TiN(100) (bare) versus OH-terminated a-SiO2 at 4.1 per nm², initial uptake of HfCl4 after the inhibitor butanal (100 Pa; a full layer wherever it stays), at 10 Pa precursor
functional: transition-state theory on optB88-vdW//r2SCAN+rVV10 (no better than guessing on published processes)
remark: r2SCAN+rVV10 missed its lab check on sticking probabilities; first steps on ideal surfaces, not a film's selectivity; one patch of a glass that a learned potential made; the limits are for a further step that takes 1 s or no time; the slab has a lower form; this approach missed its lab check on selectivity; uptake on TiN(100) may be too high
lower limit of lg(r_TiN(100)/r_SiO2) at 150 °C: -3.8
lower limit of lg(r_TiN(100)/r_SiO2) at 250 °C: -6.4
lower limit of lg(r_TiN(100)/r_SiO2) at 350 °C: -8.0
log10(r_TiN(100)/r_SiO2) upper bound (150 °C): -0.2
log10(r_TiN(100)/r_SiO2) upper bound (250 °C): -0.9
log10(r_TiN(100)/r_SiO2) upper bound (350 °C): -1.4